Calculations on Bi₂VO₅ (space group C2/c) with r2SCAN+U yield a lead of the best altermagnetic order over the best other of -6.2 meV per magnetic atom.
Calculations on Mn₃N (space group P6₃22) with DFT (r2SCAN) yield a lead of the best altermagnetic order over the best other of -52.3 meV per magnetic atom.
Calculations on Sm2MnTiO6 (space group P21/c) with r2SCAN+U yield a lead of the best altermagnetic order over the best other of -1.5 meV per magnetic atom.
With DFT (r2SCAN), we obtain for NaYMnWO₆ (space group P2₁) a lead of the best altermagnetic order over the best other of -4.8 meV per magnetic atom.